{"formula": "Ba₅SSe₄", "sg": "Immm, no. 71", "xc": "AM05", "calculated band gap [eV]": 2.02}